a-SiO$_{2}$ (4.1 OH/nm²), N atom (in C12H33HfN4; bonded to 2 C and Hf; one of 3 alike) of reacted Hf(NEtMe)4 (turned into C12H33HfN4 (with H from the slab, on O)), θ = 0.69 nm⁻² by HSE06 ΔSCF on r²SCAN+rVV10 geometries (remark: not checked against measurements; one small patch, and a learned potential made the glass; the surface is metastable, as it has a lower form; other products may be lower) -> N 1s CLS (reference: N bound to 2 C and 1 Hf in gas-phase TEMAHf) -0.70 eV
beta-Si3N4 (P63/m), C on Si's site next to interstitial H, charge -1, atom: N with 1 C at 1.54 Å and 2 Si at 1.75 to 1.76 Å, 1.5 Å from the defect by HSE06 ΔSCF on r²SCAN geometries (remark: such values missed their lab check) -> N 1s XPS chemical shift vs. the equivalent site in the defect-free crystal -0.17 eV, N 1s BE shift referenced to the mean over N sites in the pristine host -0.07 eV